First-principles data

CrMo3Li4Si4B4P16 (space group R3m, #160), (11-20) surface plane, spin-unpolarized by r²SCAN => surface energy 1.44 J m⁻²
ZnCaP2 (space group P2_1/m, #11), wavelength: 248 by HSE06 with independent particles => absorption coefficient α at λ = 248 nm from the HSE06 band structure 124.18 per μm, electronic contribution to the relative permittivity from HSE06 bands at the independent-particle level 9.53